Calculated properties

tetragonal SrAl2SnO6 (P4/mmm) by GGA-PBE → density of states N(E) averaged over approximately EF ± 0.2 eV 0.233 states/eV per atom
rhombohedral Li2TaSbO6 (R-3) by MACE-MPA-0 (machine-learned potential) → frequency of the lowest Γ-point optical mode (negative values denote imaginary frequencies) -74.83 cm⁻¹